Calculated properties

When Mn$_{3}$GeC (space group Pm$\bar{3}$m) is calculated with DFT-LDA (remark: doubtful: it includes the strain energy of another functional's geometry), the formation energy is -0.08 eV per atom.

We ran PBE+U on MnCrTi$_{2}$O$_{6}$ (space group P1) and found that its formation energy is -2.91 eV per atom.

When AgGdOSe (space group I4$_{1}$md) is calculated with MACE-MPA-0+D3(BJ) (machine-learned potential), the formation energy is -1.59 eV per atom.

We ran SCAN on CuCd4As3 (space group P-6m2) (remark: doubtful: it includes the strain energy of another functional's geometry) and found that its formation energy is 0.11 eV per atom.